Simulation summary

Within PBE0-D3(BJ), the gas-phase reaction Si(OH) → Si + OH (remark: not checked against measurements) is found to have a bond dissociation energy at 298 K (as an enthalpy) of 483.2 kJ mol⁻¹ and a molar reaction entropy Δ_rS_m at 298 K and 1 bar of 113 J/(mol K).
A tin–lithium defect pair (Sn$_\text{Ga}$–Li$_\text{Zn}$) in indium gallium zinc oxide [P2/m, monoclinic] (with its cations ordered, in its lowest form at each charge) was studied in HSEsol (remark: not checked against measurements), where its minimum principal component of the elastic dipole tensor for q = 0 (positive = expansive) equals 5.6 eV, its median of the three elastic dipole tensor eigenvalues for the defect with charge 0 (positive when the crystal tends to expand) equals 6.0 eV and its highest principal component of the elastic dipole tensor, P$_{max}$ (charge state 0, positive for expansion of the host) equals 6.2 eV.
Within r²SCAN-D4/SMD//B3LYP-D4, Ge–Si bond cleavage in Ge(OH)$_{2}$F-SiH$_{3}$ (a cluster model of SiGe) by OH⁻ in aqueous solution (3 further explicit waters, etchant at 1 mol/L, associative path) (remark: this method missed its lab check) is found to have a complexation free energy at 25 °C (reactant complex minus separated reactants) of -7.6 kJ mol⁻¹, a first transition-state free energy with respect to infinitely separated reactants (germanium–oxygen bond formation and hydrogen transfer, 25 °C) of 6.5 kJ mol⁻¹, a Gibbs free energy of the intermediate (adduct) relative to the separated reactants at 25 °C of -29.1 kJ mol⁻¹, a ΔG‡ of the second TS (Ge–Si scission with H transfer, 25 °C) measured from the separated reactants of 87.1 kJ mol⁻¹ and a ΔG of the product complex vs. separated reactants (25 °C) of -57.2 kJ mol⁻¹.
Within RPBE//rev-vdW-DF2, the surface reaction CH$_{3}$N(CH$_{2}$)CH$_{3}$_ads → CH$_{3}$N(CH)CH$_{3}$_ads + H_ads on single-crystal Rh(111) (remark: not checked against measurements) is found to have an energy change of the surface reaction, each species adsorbed on its own of -0.09 eV.
Within HSE06 ΔSCF on r²SCAN+rVV10 geometries, a Si atom (in Cl2Si; bonded to 2 Cl, and to 2 N of the surface) of the adsorbed product of the step N-H* + N-SiCl3* → (N)2SiCl2* + HCl (earlier: SiCl4 binds at N-H and loses Cl as HCl) on β-Si$_{3}$N$_{4}$(0001) termination carrying 6.0 NH$_{2}$ + 6.0 NH per nm² (coverage 0.67 per nm²) (remark: not checked against measurements; the product may have lower forms) is found to have a ΔE$_{B}$(Si 2p3/2) relative to Si bound to 4 Cl in SiCl$_{4}$(g) of -3.80 eV.
Within DD-PBE0 on r²SCAN geometries, interstitial Ru in amorphous Nb$_{2}$O$_{5}$ (charge 0, mean over cells' lowest sites) (remark: not checked against measurements; a learned potential made the glass; the glass settled further in some cells) is found to have a solution energy referenced to the isolated Ru atom of -3.65 eV.
Within transition-state theory on ωB97M-V//r²SCAN+rVV10, the reaction O-H* + Ru(tmm)(CO)3 → O-Ru(CO)3(tmm·H)* (Ru(tmm)(CO)3 = tricarbonyl(trimethylenemethane)ruthenium) at a full inhibitor layer of (dimethylamino)trimethylsilane (bound by SiMe3(NMe2) + H* → SiC3H9* + C2H7N; 3.9 per nm²), less one molecule per cell, on amorphous Ta2O5 with 4.7 OH per nm² (1.27 nm² cell, gas at 10 Pa) (remark: not checked against measurements; one patch of a glass that a learned potential made; the product can fall back, so it assumes a further step that takes 1 s; the slab has a lower form; with estimated vibrations) is found to have a base-10 logarithm of the per-site net rate in s⁻¹ at 150 °C, assuming no competing reactions of -18.7, a base-10 logarithm of the per-site net rate in s⁻¹ at 250 °C, assuming no competing reactions of -17.8 and a base-10 logarithm of the per-site net rate in s⁻¹ at 350 °C, assuming no competing reactions of -17.2.
Within RPBE//rev-vdW-DF2, SiCl$_{2}$SiCl$_{3}$* → SiCl$_{3}$* + SiCl$_{2}$* on the Si-terminated C49-TiSi$_{2}$(021) surface (a < c < b) (remark: not checked against measurements) is found to have an energy change of the surface reaction, each species adsorbed on its own of -0.48 eV.
the N-doped Σ7 (0001) twist grain boundary of hcp Ru (interstitial, 2.26 solute atoms per nm²) was studied in PBEsol + Landauer transport (remark: the same calculation in r2SCAN missed its lab check on pure metals' clean boundaries; the solute changed the boundary's structure; may not be converged), where its impurity-induced excess boundary resistance (resistance × area) equals -0.034 fΩ m², its AR equals 0.591 fΩ m², its mean reflection coefficient for electrons equals 49.8 % and its Landauer–Büttiker conductance per unit area equals 0.8418 ×10¹⁵ S/m².
the aqueous cleavage of the Si-O bond of Si(OH)3-OPO(OH)2 (a cluster model of phosphosilicate glass) by F⁻ (3 further explicit waters, etchant at 1 mol/L, associative path) was studied in ωB97M-V/SMD//B3LYP-D4 (remark: this method missed its lab check), where its complexation free energy at 25 °C (reactant complex minus separated reactants) equals -30.7 kJ mol⁻¹, its first transition-state free energy with respect to infinitely separated reactants (silicon–fluorine bond formation and hydrogen transfer, 25 °C) equals -2.2 kJ mol⁻¹, its Gibbs free energy of the intermediate (adduct) relative to the separated reactants at 25 °C equals -37.2 kJ mol⁻¹, its Gibbs energy of the Si–O cleavage transition state (TS2) at 25 °C measured from the reactants at infinite separation equals -29.7 kJ mol⁻¹ and its ΔG of the product complex vs. separated reactants (25 °C) equals -44.4 kJ mol⁻¹.
Within rev-vdW-DF2, solid Ga(BH4)(Me)2 (molecular crystal, space group P212121, 4 formula units per primitive cell) is found to have a density ρ of 1.466 g/cm³, a smallest unit cell dimension of 6.199 angstrom, a lattice constant along the cell axis of intermediate length of 7.371 angstrom, a longest lattice parameter of 11.370 angstrom and a lowest Γ-point optical phonon wavenumber of 20 1/cm.
The reaction AsH3(g) → AsH2* + H* (dissociative adsorption) at the two atoms of one dimer (bare Si and bare Si) on 2×1-reconstructed clean Si(001) (2.36 nm² cell) was studied in transition-state theory on rev-vdW-DF2//r²SCAN+rVV10 (remark: r2SCAN+rVV10 missed its lab check on barriers), where its log rate (base 10, s⁻¹ per free site) with the gas at 1 Torr as the initial state, at 400 °C equals 4.3, its log rate (base 10, s⁻¹ per free site) with the gas at 1 Torr as the initial state, at 600 °C equals 3.9, its log rate (base 10, s⁻¹ per free site) with the gas at 1 Torr as the initial state, at 800 °C equals 3.7, its log rate (base 10, s⁻¹ per free site) with the gas at 1 Torr as the initial state, at 1000 °C equals 3.6, its common logarithm of the rate constant in s⁻¹ for the adsorbed reactant to cross the barrier at 400 °C equals 9.0 and its common logarithm of the rate constant in s⁻¹ for the adsorbed reactant to cross the barrier at 600 °C equals 9.9.
C$_{2}$H$_{4}$* on Al-terminated θ-CuAl$_{2}$(001) with 10.9 N* per nm² already present (1.46 nm² cell) was studied in RPBE//rev-vdW-DF2 (remark: the same calculation in rev-vdW-DF2 missed its lab check on clean surfaces; the surface itself rearranges; may include a further rebuilding of the surface), where its adsorption energy E$_{ads}$ (negative = bound) equals 0.31 eV and its E$_{ads}$ − E$_{ads}$(clean surface), positive if weaker equals 1.00 eV.
(cyclopentadienyl)tris(dimethylamido)hafnium adsorbed on a full inhibitor layer of aniline (bound by aniline + OH* → C6H6N* + H2O; 4.2 per nm²), less one molecule per cell, on amorphous HfO$_{2}$ film surface with an areal OH density of 6.7/nm² (1.19 nm² cell) was studied in r²SCAN+rVV10 (remark: not checked against measurements; one patch of a glass that a learned potential made), where its adsorption energy for molecular (undissociated) adsorption, negative if favourable equals -0.81 eV.
An O atom (bonded to 1 In, 2 Ga and 1 Zn; to 1 In, 1 Ga and 1 Zn without the defect; 3.21 Å from the defect) at an O vacancy holding one H (charge -1; as H on metal; the missing O was bonded to 1 In and 3 Zn; nearest metals Ga at 1.5 Å, In at 1.8 Å, Zn at 2.5 Å, Zn at 2.6 Å and Zn at 3.3 Å) in amorphous mixed oxide of indium, gallium and zinc in the atomic proportions 1:1:4 was studied in LAK on r²SCAN geometries (remark: such values missed their lab check; a learned potential made the glass; metals trap two of the electrons, and in HSE06 such forms are almost never as stable as charge +1), where its C_Q(¹⁷O) equals 3.00 MHz.
Within transition-state theory on rev-vdW-DF2//r²SCAN+rVV10, MoCl5 adsorbed on α-cristobalite SiO$_{2}$(101) with a surface NH$_{2}$ density of 4.9 nm⁻² (1.63 nm² cell, gas at 10 Pa) (remark: not checked against measurements; the slab has a lower form; the surface is metastable, as it has a lower form) is found to have a base-10 logarithm of the equilibrium fractional coverage of the intact adsorbate at 250 °C, without reactions of -1.4.
Within rev-vdW-DF2//r²SCAN+rVV10, an inhibitor layer of butanethiol (bound by BuSH → C4H9S* + ½ H2) on bare Pt(111) (1.67 nm² cell) (remark: r2SCAN+rVV10 missed its lab check on layers' densities and losses) is found to have a saturation coverage θ$_{sat}$ (filled until no sites remain or further molecules gain over 1.7 eV less than the first) of 5.4 molecules per nm².
Within transition-state theory on ωB97M-V//PBE0-D3(BJ), the gas-phase reaction Ti(vinyl)(NMe2)3 → TiH(NMe2)3 + C2H2 (remark: not checked against measurements) is found to have a log10(k∞/s⁻¹) at 200 °C of -9.8, a log10(k∞/s⁻¹) at 300 °C of -5.8 and a log10(k∞/s⁻¹) at 400 °C of -2.9.
the reaction MoOCl* → MoCl* + O* on Si-terminated tetragonal MoSi2(112) was studied in rev-vdW-DF2, where its Mo–O distance in the transition state, breaking bond equals 2.26 angstrom, its magnitude of the imaginary frequency at the transition state in the rigid-slab approximation equals 103 1/cm, its transition-state net Bader charge of the adsorbate equals -1.22 e and its zero-point energy contribution to the forward activation barrier equals -0.03 eV.
Within r²SCAN+rVV10, tetragonal P42/nmc Hf$_{0.5}$Zr$_{0.5}$O$_{2}$ with Be substituting 3.12% of the cation sites and charge-compensating vacancies on 1.56% of the O sites (clamped to the polar phase's (111) plane at 0% biaxial strain, in its own lowest orientation, one quasi-random Zr16Hf15BeO63 cell) (remark: the tetragonal cell is distorted, and is tetragonal only on average) is found to have a ⟨Z*⟩ of Be of 2.03 e, a ⟨Z*⟩ of Hf of 5.23 e, a ⟨Z*⟩ of Zr of 5.34 e and a ⟨Z*⟩ of O of -2.63 e.
the (10-13)[1-210] symmetric tilt grain boundary in hcp Hf was studied in r2SCAN meta-GGA, where its shortest hafnium-hafnium distance equals 3.01 angstrom.
gaseous SnH2(OMe) (name: dihydrido(methoxo)tin) was studied in B2GP-PLYP-D3(BJ)//ωB97X-D3(BJ) (remark: not checked against measurements), where its vertical ionisation energy (VIE) equals 8.15 eV, its adiabatic ionization energy equals 7.25 eV, its electron affinity at the fixed neutral geometry equals 1.44 eV, its EA_adiab equals 2.15 eV and its negative-ion vertical detachment energy equals 2.74 eV.
gaseous SiCl2I (name: dichloroiodosilyl radical) was studied in ωB97X-D3(BJ), where its centre-to-ligand Si–Cl distance equals 2.043 angstrom, its Si–I interatomic distance equals 2.412 angstrom, its Cl–Si–Cl interatomic angle equals 108 ° and its Cl–Si–I valence angle equals 110 °.
Within r²SCAN+rVV10, Na/1H-MoS$_{2}$ free-standing monolayer with two adjacent top-face S monovacancies (one Na atom) (remark: this method missed its lab check) is found to have a maximum binding energy over all sites, relative to the free atom (positive = bound) of 2.57 eV, an energy at the penetration transition state, referenced to the free atom of 4.06 eV, an energy at the most stable site relative to bulk Na of -1.44 eV, an energy of the penetration transition state referenced to bulk Na of 5.19 eV, a most favorable site energy, adatom on the perfect sheet as reference of -1.08 eV and an energy at the top of the pass-through path measured from the adatom state on the pristine monolayer of 5.55 eV.
Within DFT-LDA, rutile TiO$_{2}$ with 1 Al_Ti and 1 Li_i per 16-f.u. cell (lowest arrangement found, stress-free, space group Cm, the ideal rutile cell's axes a ≤ b) (remark: not checked against measurements; the rutile cell can't hold a distortion that may lower it; undoped rutile TiO2 comes out much too soft; includes local shifts around the defects) is found to have an average polar displacement of Ti along a of 0.007 angstrom, a b component of the average Ti polar displacement of 0.007 angstrom, a mean Ti polar displacement ⟨u$_{c}$⟩ of 0.000 angstrom and an ionic polarisation (point-charge model, formal valences) of 2.0 μC cm⁻².
ZrTi$_{2}$O [Cmmm, orthorhombic] (r2SCAN structure, axes c < a < b) was studied in PBEsol + Boltzmann transport with a constant mean free path (remark: not checked against measurements), where its transverse ordinary magnetoresistance Δρ/ρ$_{0}$ (three-axis mean, B × mean free path = 100 T·nm) equals 1.7 %, its transverse ordinary magnetoresistance Δρ/ρ$_{0}$ (three-axis mean, B × mean free path = 1000 T·nm) equals 38 %, its orbital contribution to the longitudinal magnetoresistance at Bλ = 100 T nm, averaged over x, y and z equals 0.81 % and its orbital contribution to the longitudinal magnetoresistance at Bλ = 1000 T nm, averaged over x, y and z equals 16 %.
An O atom (bonded to 2 In, 1 Ga and 1 Zn; 2.91 Å from the defect) at interstitial H (charge -1; as a hydroxyl; nearest metals Ga at 2.3 Å, In at 2.4 Å, In at 2.6 Å, Zn at 2.7 Å and In at 2.9 Å) in amorphous mixed oxide of indium, gallium and zinc in the atomic proportions 2:1:2 was studied in LAK on r²SCAN geometries (remark: such values missed their lab check; a learned potential made the glass; metals trap two of the electrons, and in HSE06 such forms are almost never as stable as charge +1), where its C_Q(¹⁷O) equals 1.12 MHz.
Within r²SCAN-D4/SMD//B3LYP-D4 with 12 explicit outer waters, the aqueous half-reaction [RuF6]²⁻ + e⁻ ⇌ [RuF6]³⁻ (remark: the method's mean absolute error on like measurements is 0.30 V) is found to have a standard-state reduction potential referenced to SHE of -0.07 V.
An O atom (bonded to 2 In and 2 Zn; 3.88 Å from the defect) at interstitial H (charge -1; as a hydroxyl; nearest metals Zn at 2.4 Å, Zn at 2.5 Å, In at 2.6 Å, In at 2.6 Å and In at 2.8 Å) in amorphous indium zinc oxide with an atomic In:Zn ratio of 1:2 was studied in LAK on r²SCAN geometries (remark: such values missed their lab check; a learned potential made the glass; it may ionize in a larger cell; metals trap two of the electrons, and in HSE06 such forms are almost never as stable as charge +1; includes a lasting rearrangement of the glass), where its C_Q(¹⁷O) equals -1.06 MHz.
Within HSE06 hybrid DFT, C on Al's site next to N on O's site in alpha-Al2O3 [R-3c] (charge +1, spin 1/2, about C1 symmetry, nucleus: O with 1 C at 1.31 Å and 2 Al at 2.02 to 2.21 Å, 2.3 Å from the atom with the most spin) (remark: this charge is never the stable one) is found to have a ¹⁷O principal hyperfine coupling constant (smallest in magnitude) of 3.45 MHz, a ¹⁷O principal hyperfine coupling constant (middle by magnitude) of 3.89 MHz, a principal component of A(¹⁷O) with the largest absolute value of -17.8 MHz and a core contribution to the ¹⁷O Fermi contact term of 5.60 MHz.
the gas-phase dissociative ionization e⁻ + IrCp(OH2) → IrCp + H2O⁺ + 2 e⁻ was studied in r²SCAN-D4//ωB97X-D3(BJ) (remark: not checked against measurements; a ground state's spin is unsure), where its thermochemical reaction threshold ΔE(0 K) equals 13.29 eV.
wz-GaN with a cation-site In concentration of 33.3% ((0001) film at +1% biaxial strain, one quasi-random Ga32In16N48 cell) was studied in DFT (PBEsol) (remark: the same calculation in r2SCAN+rVV10 missed its lab check), where its basal-plane high-frequency permittivity ε$_{∞}$,11, 3 ∥ c equals 7.01 and its high-frequency dielectric constant parallel to the c axis equals 7.18.